Simulation summary

| Crystal | Space group | System | Method | Remark | Surface energy σ [J m-2] |
|---|---|---|---|---|---|
| BeGaAsTe(01-15) | #160 | - | r²SCAN | may be polar | 0.80 |
| LiWIn26P26(201) | #8 | - | r²SCAN | - | 0.82 |
| MnSn2O5(01-2) | #2 | - | r²SCAN | - | 1.01 |
| YHfAu6(110) | #11 | - | r²SCAN | - | 1.13 |
| Ti8OsSi15O48 | P1 | (110) surface | r²SCAN | - | 0.77 |
| InRh3Te2S3(100) | #19 | - | r2SCAN+rVV10 | - | 1.02 |
| (NH4)3LiSn4F12(02-1) | #1 | - | r²SCAN | - | 0.14 |
| Au3Zn(101) | #64 | - | r²SCAN | - | 0.96 |
| Co2ZrIn | Fm-3m | (110) surface | r²SCAN | - | 1.90 |
| K2Mo2O7(010) | #12 | - | r²SCAN | - | 0.19 |
| AgCu9Be5Si5Te20(100) | #82 | - | r2SCAN+rVV10 | - | 0.64 |
| NiB | P42/nmc | (113) surface, no spin | r²SCAN | - | 1.79 |
| Sn6Sb4OTe | Cm | (010) surface | r²SCAN | perhaps lowered by a distortion | 0.30 |
| Sc3HfCu8(100) | #123 | - | r²SCAN | - | 1.50 |
| SrLa2O4(01-18) | #166 | - | r2SCAN+rVV10 | - | 1.02 |
| Ga3O3N(10-10) | #166 | - | r²SCAN | - | 1.56 |